First-principles data

Calculations on a (100)-oriented surface of SnSi₂Ge₃ (I4̄m2) (H-capped slab of thickness 6.1 Å) with PET-OMat-S (machine-learned potential) yield an E_surf with the bulk solid and H₂ molecules as reference states of 0.183 J/m².
Calculations on a (110)-oriented surface of 3C-SiC (H-capped slab of thickness 18.6 Å) with LDA (remark: doubtful: it includes the strain energy of another functional's geometry) yield an E_surf with the bulk solid and H₂ molecules as reference states of -0.176 J/m².
With PBEsol, we obtain for a (010)-oriented surface of SnGeSi₄ (Imm2) (H-capped slab of thickness 6.0 Å) an E_surf with the bulk solid and H₂ molecules as reference states of 0.224 J/m².
With PBE, we obtain for the (110) surface of zinc-blende SiGe (F-43m) (7.9 Å film, hydrogen-capped) an E_surf with the bulk solid and H₂ molecules as reference states of 0.228 J/m².
With PET-OMAD-S (machine-learned potential), we obtain for the (0001) surface of hexagonal diamond Sn (P63/mmc) (7.6 Å film, hydrogen-capped) an E_surf with the bulk solid and H₂ molecules as reference states of 0.409 J/m².
With PBEsol, we obtain for a (010)-oriented surface of SnGe₂C₃ (Imm2) (H-capped slab of thickness 15.0 Å) an E_surf with the bulk solid and H₂ molecules as reference states of -0.276 J/m².
With TPSS, we obtain for a (111)-oriented surface of Si-I (H-capped slab of thickness 9.5 Å) (remark: doubtful: it includes the strain energy of another functional's geometry) an E_surf with the bulk solid and H₂ molecules as reference states of 0.032 J/m².
Calculations on a (112̄0)-oriented surface of ordered Sn₀.₂₅Si₀.₇₅ (R3m) (H-capped slab of thickness 6.1 Å) with LDA (remark: doubtful: it includes the strain energy of another functional's geometry) yield an E_surf with the bulk solid and H₂ molecules as reference states of 0.096 J/m².
Calculations on a (110)-oriented surface of C (Fd3̄m) (H-capped slab of thickness 8.8 Å) with PBEsol (remark: doubtful: it includes the strain energy of another functional's geometry) yield an E_surf with the bulk solid and H₂ molecules as reference states of -0.835 J/m².
With PBE, we obtain for a (0001)-oriented surface of 4H-Ge (H-capped slab of thickness 13.1 Å) (remark: doubtful: it includes the strain energy of another functional's geometry) an E_surf with the bulk solid and H₂ molecules as reference states of 0.240 J/m².
Calculations on a (110)-oriented surface of zinc blende Si₀.₅Sn₀.₅ (H-capped slab of thickness 12.7 Å) with PBEsol yield an E_surf with the bulk solid and H₂ molecules as reference states of 0.318 J/m².
With PBE+D3, we obtain for a (010)-oriented surface of SnGe₂ (Imm2) (H-capped slab of thickness 19.3 Å) an E_surf with the bulk solid and H₂ molecules as reference states of 0.550 J/m².
With PET-OMAD-S (machine-learned potential), we obtain for a (101̄0)-oriented surface of ordered Sn₀.₅Ge₀.₅ (P6₃mc) (H-capped slab of thickness 7.5 Å) an E_surf with the bulk solid and H₂ molecules as reference states of 0.359 J/m².
Calculations on the (010) surface of SnGe5 (Imm2) (18.5 Å film, hydrogen-capped) with PET-OMat-S (machine-learned potential) yield an E_surf with the bulk solid and H₂ molecules as reference states of 0.268 J/m².
Calculations on a (112̄0)-oriented surface of wurtzite SnC (P6₃mc) (H-capped slab of thickness 5.3 Å) with LDA yield an E_surf with the bulk solid and H₂ molecules as reference states of -0.310 J/m².
With PBE, we obtain for a (100)-oriented surface of Si₃Ge₂Sn (Imm2) (H-capped slab of thickness 8.0 Å) (remark: doubtful: it includes the strain energy of another functional's geometry) an E_surf with the bulk solid and H₂ molecules as reference states of 0.236 J/m².